Computed values

An O atom (bonded to 1 In, 1 Ga and 1 Zn; 3.33 Å from the defect) at interstitial H (charge -1; as H on metal; nearest metals Zn at 1.7 Å, In at 2.0 Å, Ga at 2.9 Å, Zn at 2.9 Å and Zn at 3.2 Å) in amorphous 3:1:2 indium-gallium-zinc oxide was studied in r2SCAN meta-GGA (remark: such values missed their lab check; a learned potential made the glass; usually not the lowest form at this charge), where its quadrupole coupling C_Q of ¹⁷O equals 5.38 MHz and its field-gradient asymmetry η equals 0.59. An O atom (bonded to 4 In; 3.96 Å from the defect) at interstitial H (charge -1; as H on metal; nearest metals In at 1.9 Å, In at 2.1 Å, In at 2.9 Å, In at 3.2 Å and In at 3.7 Å) in amorphous 3:1:1 indium-gallium-zinc oxide was studied in r2SCAN meta-GGA (remark: such values missed their lab check; a learned potential made the glass; usually not the lowest form at this charge; includes a lasting rearrangement of the glass), where its quadrupole coupling C_Q of ¹⁷O equals 2.96 MHz and its field-gradient asymmetry η equals 0.79.